Simulation summary

Crystal; Space group; Theory; Result
CuGaOS; P21/c; HSE06; "theoretical smallest direct gap 1.16 eV; theoretical energy gap including spin-orbit interaction 1.16 eV; D_calc 4.39 g/cm³; energy relative to the most stable decomposition products 56 meV/atom"
Tl2ZrO3; Cmcm; HSE06; "theoretical smallest direct gap 2.25 eV; theoretical energy gap including spin-orbit interaction 2.18 eV"